First-principles data

Formula; Symmetry; Functional; Result
Zn₅CuRh₄; P4/mmm; DFT-r2SCAN; "bare Drude plasma energy 5.91 eV; minimum Drude plasma frequency over polarization directions 5.04 eV; ħω of the lowest plasmon 18.09 eV; plasmonic quality factor −ε1/ε2 at 633 nm 0.20; solar energy absorption of an opaque layer 36 %; light transmittance τv of a 10 nm layer 26 %"
In₄LaCa₂Ba; R-3m; DFT-r2SCAN; "bare Drude plasma energy 3.96 eV; ħω of the lowest plasmon 9.97 eV; plasmonic quality factor −ε1/ε2 at 633 nm 0.37; solar energy absorption of an opaque layer 37 %; light transmittance τv of a 10 nm layer 25 %; width of the hyperbolic frequency range 0.00 eV"
ZnNi₃La₄; Pmm2; DFT-r2SCAN; "bare Drude plasma energy 3.21 eV; minimum Drude plasma frequency over polarization directions 2.43 eV; ħω of the lowest plasmon 11.77 eV; plasmonic quality factor −ε1/ε2 at 633 nm 0.15; solar energy absorption of an opaque layer 39 %; light transmittance τv of a 10 nm layer 23 %"
DyB₂C₂; P4/mbm; DFT-r2SCAN; "bare Drude plasma energy 5.30 eV; ħω of the lowest plasmon 1.69 eV; transparency window width above the plasmon energy 0.00 eV; solar energy absorption of an opaque layer 47 %; light transmittance τv of a 10 nm layer 66 %; width of the hyperbolic frequency range 0.14 eV"